Within HSE06, Ba$_4$Bi$_2$O (space group I4mm) is found to have a calculated least direct gap of 1.11 eV and a calculated band gap with spin-orbit coupling of 0.53 eV.